Hf2MoNi [P4/mmm], on the lattice of Hf2MoPd by r²SCAN → density of states within about 0.2 eV of the Fermi level 0.843 states/eV per atom, mean Fermi velocity 3.779 10⁵ m/s
HfMo4 [R-3m] by WC → density of states within about 0.2 eV of the Fermi level 0.522 states/eV per atom
Mo3Nb [#63], fixed Ta3Nb cell by optB86b-vdW → density of states within about 0.2 eV of the Fermi level 0.533 states/eV per atom
Zr6Si2P [#189] by HSE → density of states within about 0.2 eV of the Fermi level 0.235 states/eV per atom
Rh2PtCuAl4 [#21] by GGA-PBEsol → density of states within about 0.2 eV of the Fermi level 0.304 states/eV per atom, shear modulus (Hill average) 87.86 GPa, Young's modulus (Hill average) 227.6 GPa, Poisson's ratio (Hill average) 0.295, longitudinal speed of sound in a polycrystal 5.875 km/s, transverse speed of sound in a polycrystal 3.168 km/s
Mg3Zr2 [#166], (0001) plane strained biaxially by +2% by GGA-PBEsol → density of states within about 0.2 eV of the Fermi level 0.723 states/eV per atom, energy relative to the unstrained cell 5.933 meV/atom, mean in-plane stress, positive in tension 2.210 GPa
Ni2AgGa2 [#164] by LAK → density of states within about 0.2 eV of the Fermi level 0.442 states/eV per atom
TiIr2 [#65] by SG4 → density of states within about 0.2 eV of the Fermi level 0.588 states/eV per atom
Fe2CuAl3 [#123], uniaxial [110] strain of +1.5% by HSE → density of states within about 0.2 eV of the Fermi level 0.234 states/eV per atom
Ti6AuPd [#200] by LDA → density of states within about 0.2 eV of the Fermi level 1.158 states/eV per atom
Y4AgCd [#123] by GGA-PBEsol → density of states within about 0.2 eV of the Fermi level 1.668 states/eV per atom, shear modulus (Hill average) 21.94 GPa, Young's modulus (Hill average) 57.97 GPa, elastic constant C11 72.55 GPa, elastic constant C12 42.04 GPa, elastic constant C13 47.68 GPa
orthorhombic NiSi [#62], uniaxial [100] strain of +2% by GGA-PBEsol → density of states within about 0.2 eV of the Fermi level 0.250 states/eV per atom, energy relative to the unstrained cell 2.675 meV/atom, uniaxial stress, positive in tension 3.691 GPa